Formula	Space group	System	Functional	Energy relative to the unstrained cell [meV/atom]	Mean in-plane stress, positive in tension [GPa]
α-LiAlO2	#166	under biaxial strain of +2.4% in the (0001) plane, other dimensions fixed	PBE	13.51	10.36